Calculated properties

CTiV [P-3m1, trigonal], SL with (m, n) = (4, 4) | PBEsol | density of electronic states g(E) within roughly 0.4 eV on either side of the Fermi level: 0.804 states/eV per atom
TaPt2S5Te [Cm, monoclinic] | HSE06+D3(BJ) | density of electronic states g(E) within roughly 0.4 eV on either side of the Fermi level: 0.166 states/eV per atom
PbNi2Sn2O7 [I4/mmm, tetragonal] | optPBE-vdW (remark: not the ground state) | density of electronic states g(E) within roughly 0.4 eV on either side of the Fermi level: 0.108 states/eV per atom | spin polarization near the Fermi level: 0.59 % | maximum site-projected spin moment: 1.547 Bohr magnetons
BaCuO2 [Cmmm] | LDA | density of electronic states g(E) within roughly 0.4 eV on either side of the Fermi level: 0.378 states/eV per atom
D019 MoIr3 | r²SCAN+SOC | density of electronic states g(E) within roughly 0.4 eV on either side of the Fermi level: 0.634 states/eV per atom
Sn7S2SeTe4 [R3m], on the lattice of Ge7S2SeTe4 | LDA | density of electronic states g(E) within roughly 0.4 eV on either side of the Fermi level: 0.184 states/eV per atom
Zr2Nb [Cmcm] | PBEsol | density of electronic states g(E) within roughly 0.4 eV on either side of the Fermi level: 1.446 states/eV per atom | Drude plasma energy ħω_p averaged over directions: 4.790 eV | product of resistivity and electron mean free path, averaged over directions: 8.070 10⁻¹⁶ Ω m²
Co4NbV3 [I4/mmm, tetragonal] | r2SCAN | density of electronic states g(E) within roughly 0.4 eV on either side of the Fermi level: 1.119 states/eV per atom | ω_max(Γ) of the simulation cell: 325.2 cm^-1 | E_mix (ref. CoV and CoNb, both P4/mmm): 33.15 meV/atom
Pt3Tl [Pm-3m, cubic] | optPBE-vdW | density of electronic states g(E) within roughly 0.4 eV on either side of the Fermi level: 0.791 states/eV per atom | Hill shear modulus: 44.11 GPa | Young's modulus E in the Hill approximation: 121.9 GPa | ω_max(Γ) of the simulation cell: 157.1 cm^-1 | VRH Poisson's ratio: 0.381 | polycrystalline longitudinal sound velocity: 3.504 km/s
TaTi2Mo9 [Immm, orthorhombic] | LDA | density of electronic states g(E) within roughly 0.4 eV on either side of the Fermi level: 0.633 states/eV per atom
SrCu2Si2 [Fmmm, orthorhombic] | LDA | density of electronic states g(E) within roughly 0.4 eV on either side of the Fermi level: 0.336 states/eV per atom
La2Fe2Al2C [C2/m, monoclinic] | OFR2 | density of electronic states g(E) within roughly 0.4 eV on either side of the Fermi level: 0.755 states/eV per atom
Pd3Au [R-3m, rhombohedral] | LDA | density of electronic states g(E) within roughly 0.4 eV on either side of the Fermi level: 1.432 states/eV per atom
CoIrNi2Cu8 [I4/mmm, tetragonal] | optPBE-vdW | density of electronic states g(E) within roughly 0.4 eV on either side of the Fermi level: 0.845 states/eV per atom | maximum site-projected spin moment: 1.651 Bohr magnetons | E_mix (ref. IrNiCu4 and CoNiCu4, both P4/mmm): -16.42 meV/atom
CdSnSe2 [P4/mmm, tetragonal] | HSE06 | density of electronic states g(E) within roughly 0.4 eV on either side of the Fermi level: 0.128 states/eV per atom
blue gold (AuIn2) | PBEsol | density of electronic states g(E) within roughly 0.4 eV on either side of the Fermi level: 0.331 states/eV per atom